CsLa2CuSe4 (space group Cmcm, no. 63), neutral La self-interstitial, 32-atom supercell, referenced to the pure elements by vdW-DF2 (remark: doubtful: it includes the strain energy of another functional's geometry) -> defect formation enthalpy ΔHf 2.54 eV
ordered ZnSe0.125Te0.875 (space group P3m1, no. 156), neutral vacancy on the Zn sublattice (site 3 of 8), 48-atom supercell, referenced to the pure elements by DFT-r2SCAN -> defect formation enthalpy ΔHf 2.79 eV